Computed values

A 2D form of SbInSe2Te (+0.5% in-plane biaxial strain) was studied in DFT-PBEsol (remark: without LO-TO splitting), where its highest optical phonon frequency at Γ equals 190 1/cm. the Ag-Cu-Sn compound AgCuSn2 in P-6m2, No. 187 was studied in DFT-PBE (remark: without LO-TO splitting), where its highest optical phonon frequency at Γ equals 199 1/cm.